Ta₂CSeTe [P3m1] was studied in optB88-vdW, where its density of electronic states g(E) within roughly 0.2 eV on either side of the Fermi level equals 0.204 states/eV per atom.
Within SOGGA, the (100) surface of Sc2Pd2Ag [P4/mbm] (3.7 Å film) (remark: doubtful) is found to have a density of electronic states g(E) within roughly 0.2 eV on either side of the Fermi level of 0.832 states/eV per atom.
Ir₃Zn [Imm2] was studied in DFT (LDA), where its density of electronic states g(E) within roughly 0.2 eV on either side of the Fermi level equals 0.486 states/eV per atom and its average band velocity magnitude at EF equals 5.302 10⁵ m/s.
TaAl₆ [I4/mmm] was studied in r²SCAN+SOC, where its density of electronic states g(E) within roughly 0.2 eV on either side of the Fermi level equals 0.339 states/eV per atom.
Within AM05, the (110) face of VCu₂ [I4/mmm] (film thickness 8.8 Å) is found to have a density of electronic states g(E) within roughly 0.2 eV on either side of the Fermi level of 0.918 states/eV per atom.
The (110) face of B27 TiSi (film thickness 9.5 Å) was studied in MGGAC, where its density of electronic states g(E) within roughly 0.2 eV on either side of the Fermi level equals 0.483 states/eV per atom.
UPAs [P4/nmm] was studied in DFT-r2SCAN, where its density of electronic states g(E) within roughly 0.2 eV on either side of the Fermi level equals 0.901 states/eV per atom, its spin polarization around the Fermi energy equals 61.07 % and its maximum site-projected spin moment equals 1.580 μB.
The (010) face of ZrMnP [Pnma] (film thickness 5.4 Å) was studied in HSE12, where its density of electronic states g(E) within roughly 0.2 eV on either side of the Fermi level equals 0.310 states/eV per atom, its spin polarization around the Fermi energy equals 41.74 % and its maximum site-projected spin moment equals 3.936 μB.
TiRu₄Ge₃ [I4/mmm] was studied in BEEF-vdW, where its density of electronic states g(E) within roughly 0.2 eV on either side of the Fermi level equals 0.140 states/eV per atom.
Within DFT-r2SCAN, La₂ScAg [P4mm] is found to have a density of electronic states g(E) within roughly 0.2 eV on either side of the Fermi level of 1.373 states/eV per atom and an average band velocity magnitude at EF of 2.808 10⁵ m/s.
Within DFT (LDA), Mg₂InBi [Pmmn] (remark: doubtful) is found to have a density of electronic states g(E) within roughly 0.2 eV on either side of the Fermi level of 0.421 states/eV per atom.
SmRh₂B₂C [I4/mmm] was studied in DFT-HSE06, where its density of electronic states g(E) within roughly 0.2 eV on either side of the Fermi level equals 0.224 states/eV per atom, its spin polarization around the Fermi energy equals -2.34 % and its maximum site-projected spin moment equals 5.060 μB.
Within MS-B86bl, the (112̄0) face of ZrNb₃CN₃ [P3m1] (film thickness 4.6 Å) is found to have a density of electronic states g(E) within roughly 0.2 eV on either side of the Fermi level of 0.604 states/eV per atom.
LaRhNiP₂ [P4/nmm] was studied in TM, where its density of electronic states g(E) within roughly 0.2 eV on either side of the Fermi level equals 0.378 states/eV per atom.
Within HISS, the (001) surface of Ba4In2O [I41/amd] (7.6 Å film) is found to have a density of electronic states g(E) within roughly 0.2 eV on either side of the Fermi level of 0.875 states/eV per atom.
Within DFT-r2SCAN, Y₅Ir₄Ni [P4/mmm] is found to have a density of electronic states g(E) within roughly 0.2 eV on either side of the Fermi level of 0.504 states/eV per atom.